NbNi4P2 in P42/mnm, (001) surface, 3.5 Å film | PBEsol | density of states within about 0.2 eV of the Fermi level 0.859 states/eV per atom
pyrochlore iridate Y$_2$Ir$_2$O$_7$, Sb$_\text{Ir}$, site fraction 1/8 | r²SCAN (remark: doubtful: two programs disagree under PBEsol) | substitution energy -2.39 eV